| formula | case | functional | distance between the B and F atoms that become bonded in the reaction [angstrom] | MBO(B–F) for the bond formed during the reaction |
|---|---|---|---|---|
| the transition state of the gas-phase ligand exchange MoF5 + BH3 → MoHF4 + BH2F | doublet path, step 2 of 2 | ωB97X-D3(BJ) | 1.35 | 1.02 |